First-principles data

K2Na(SCN)3 (space group R3c, No. 161) was studied in DFT-r2SCAN, where its energy of formation equals -0.47 eV/atom.
Within BSE on r2SCAN, ClO2F7 (space group C2, No. 5) is found to have a linear dichroism of the O K edge of 10.897 Mb and a depth of the O K edge's first peak under the conduction band by the Bethe-Salpeter equation of 7.5 eV.
ScAlSb2O6 (space group P21/c, No. 14) was studied in r2SCAN+rVV10, where its theoretical least direct gap equals 2.42 eV.
Within DFT-r2SCAN, Mg2InB3 (space group C2/m) is found to have a density of 4.17 g/cm³, a cohesive energy of 4.19 eV/atom and a states at Fermi level of 0.269 per eV per atom.
Within r2SCAN, of the electrons alone, at long wavelengths, beta-copper(I) azide is found to have a refractive index of 2.407 and a birefringence of 1.308.
Within DFT-r2SCAN, ditantalum silicide (Ta2Si) (space group I4/mcm, No. 140) is found to have an energy of formation of -0.60 eV/atom. Measurements on it find a formation enthalpy of -30 kcal/mol (298 K).
potassium mercury titanium oxide (K2HgTiO4) (space group Amm2, No. 38) was studied in DFT-r2SCAN, where its electronic permittivity by r2SCAN equals 4.36.
intermetallic TaNbW (space group I4mm, No. 107) was studied in DFT-r2SCAN, where its volume equals 17.2 Å³/atom.
calcium magnesium titanium nitride (Ca3MgTiN4) (space group P-1, No. 2) was studied in r2SCAN with independent particles and HSE06's gap, where absorption reaches 1 per μm (remark: by direct transitions alone, 0.31 eV above the indirect gap), where its photon energy at which absorption reaches 1 per μm equals 3.18 eV.
Within DFT-PBE, Au3InBi2 (space group P3m1) is found to have a net moment of 0.00 μB/atom.
Within linear response in PBEsol, intermetallic Ag2Cd (space group Cmcm, No. 63) is found to have an electron-phonon coupling λ of 0.22.
Within DFT-r2SCAN, manganese bismuth antimonide (Mn2BiSb) (space group P-6m2, No. 187) is found to have a net moment of 1.92 μB/atom.
Within DFT-r2SCAN, iridium ditelluride (IrTe2) (space group C2/m, No. 12) is found to have a resistivity at 300 K of a square wire 8 nm wide in r2SCAN of 62.3 μΩ cm.
Within DFT-HSE06, LiBO2 (space group Ima2) is found to have an energy of formation of -2.35 eV/atom. When LiBO2 (P21/c) is measured, the formation enthalpy is -1032.2 kJ/mol (298.15 K).
Within DFT-HSE06, cesium beryllium niobium oxide (CsBeNbO4) (space group F-43m, No. 216) is found to have a theoretical band gap of 5.96 eV.
C14 LuMg2 (space group P63/mmc, No. 194) was studied in isotropic Eliashberg theory in PBEsol, where its superconducting temperature by isotropic Eliashberg theory equals 0.1 K.
LaIBr2 (space group Cmcm, No. 63) was studied in r2SCAN+rVV10, where its density equals 5.46 g/cm³ and its cohesive energy equals 4.27 eV/atom.
HgSb2O6 (space group P-31m) was studied in DD-r2SCANH with spin-orbit coupling, where its theoretical band gap equals 3.07 eV.
Within DFT-r2SCAN, intermetallic SrIn6Bi (space group P4/mmm, No. 123) is found to have a share of sunlight that a flat surface absorbs of 17 %, a plasmonic quality −ε1/ε2 at 633 nm of 1.67, a reflectance at 633 nm of 84 % and a transmittance of daylight through a film 10 nm thick of 19 %.
Within DFT-r2SCAN, magnesium aluminum silicide (Mg4Al4Si3) (space group Immm, No. 71) is found to have a volume of 18.1 Å³/atom.
barium platinum phosphide (BaPtP) (space group P213, No. 198) was studied in r2SCAN+rVV10, where its share of sunlight that a flat surface absorbs equals 58 %, its plasmonic quality −ε1/ε2 at 633 nm equals 0.00, its reflectance at 633 nm equals 37 %, its transmittance of daylight through a film 10 nm thick equals 33 %, its contrast of the reflectance between polarisations at 633 nm equals 0 points and its ratio of the second-greatest to the greatest of the three principal plasma energies equals 1.
Within r2SCAN+rVV10, NaGeP (space group R3m, No. 160) is found to have a static permittivity of 13.4.
LiScRuGe (space group F-43m) was studied in anisotropic Eliashberg theory in PBEsol, where its superconducting temperature by anisotropic Eliashberg theory equals 3.6 K.
rubidium thorium fluoride (Rb2ThF6) (space group P-62m, No. 189) was studied in DFT-HSE06, where its theoretical least direct gap equals 8.88 eV.